SnGe [P63/mmc, no. 194] was studied in GFN1-xTB (tight binding), where its energy relative to the R-3m phase equals -219.6 meV per atom.

Mg3ZnO4 [Pm-3m, no. 221] was studied in DFT (r2SCAN) (remark: doubtful: it includes the strain energy of another functional's geometry), where its energy relative to the R-3m phase equals -2.48 meV per atom.

MgO2 [I41/amd] was studied in LAK (remark: doubtful: it includes the strain energy of another functional's geometry), where its energy relative to the R-3m phase equals 947.4 meV per atom.

Sb (antimony) [P63/mmc, no. 194] was studied in DFT (LDA) (remark: doubtful), where its energy relative to the R-3m phase equals 195.6 meV per atom.

Within LCBOP (force field), hexagonal diamond (carbon) (remark: doubtful: it includes the strain energy of another functional's geometry) is found to have an energy relative to the R-3m phase of 38.86 meV per atom.

ScAlN2 [Pna21] was studied in PET-OMat-S (machine-learned potential), where its energy relative to the R-3m phase equals -10.88 meV per atom.

Within DFT-PBEsol, SiGe [P63/mmc, no. 194] (remark: doubtful: it includes the strain energy of another functional's geometry) is found to have an energy relative to the R-3m phase of 265.0 meV per atom.

Within MACE-MPA-0 (machine-learned potential), TiS (titanium monosulfide) [P63mc, no. 186] is found to have an energy relative to the R-3m phase of 396.5 meV per atom.

4H-germanium carbide [P63mc, no. 186] (P63mc (form 1) before relaxation) was studied in revPBE (remark: doubtful: it includes the strain energy of another functional's geometry), where its energy relative to the R-3m phase equals -74.45 meV per atom.

PdNi [Pm-3m] was studied in DFT (r2SCAN) (remark: doubtful: it includes the strain energy of another functional's geometry), where its energy relative to the R-3m phase equals 19.88 meV per atom.

Mg (magnesium) [Im-3m, no. 229] was studied in PET-OMat-S (machine-learned potential), where its energy relative to the R-3m phase equals 22.04 meV per atom.

Ni3Fe [Fm-3m] was studied in DFT (LDA) (remark: doubtful: it includes the strain energy of another functional's geometry), where its energy relative to the R-3m phase equals 50.57 meV per atom.